r2SCAN+rVV10 gives a film of Ba₄As₂O(001) on hexagonal MoTe₂(0001) a work of separation of 0.423 J/m², a shortest distance across of 3.49 Å and an interface dipole of -1.09 eV.
r2SCAN+rVV10 predicts that a film of BaSiF₆(112̄0) on KBr(100) has a work of separation of 0.291 J/m², a shortest distance across of 2.66 Å and an interface dipole of 0.294 eV.
r2SCAN+rVV10 gives a film of HfSe₂(0001) on SiS₂(100) a work of separation of 0.132 J/m², a shortest distance across of 3.55 Å and an interface dipole of 0.0839 eV.
r2SCAN+rVV10 gives C2/m Ga2O3(100) on Pnma Mg2SiO4(100) a work of separation of 1.22 J/m², a shortest distance across of 1.93 Å and an interface dipole of 1.30 eV.
r2SCAN+rVV10 gives a film of In(001) on ThP(100) a work of separation of 1.14 J/m², a shortest distance across of 3.36 Å and a contact potential of 1.22 eV.
r2SCAN+rVV10 gives a film of TiN(100) on Co₂MnSn(111), lattice match 2 a work of separation of 3.25 J/m², a shortest distance across of 1.80 Å and a contact potential of -1.32 eV.
r2SCAN+rVV10 gives a film of V₂AlC(0001) on PbS(100), lattice match 3 (remark: this method failed a lab check: work of separation) a work of separation of 3.10 J/m².
r2SCAN+rVV10 predicts that a film of BiGaO₃(001) on Cu₃TaS₄(110) has a work of separation of 0.828 J/m², a shortest distance across of 1.88 Å and an interface dipole of -0.0929 eV.
r2SCAN+rVV10 predicts that a film of NbP(101) on HfSiO₄(100) (remark: this method failed a lab check: work of separation) has a work of separation of 1.46 J/m².
r2SCAN+rVV10 gives a film of Pd(111) on cubic CuI(110) (remark: this method failed a lab check: work of separation) a work of separation of 1.42 J/m².
r2SCAN+rVV10 gives P63/mmc Mg(0001) on Pnma PtSi(101) a work of separation of 2.60 J/m², a shortest distance across of 2.68 Å and a contact potential of -1.20 eV.
r2SCAN+rVV10 gives a film of FeGa₃(111) on SnS(100) a work of separation of 0.903 J/m², a shortest distance across of 2.47 Å and an interface dipole of 0.305 eV.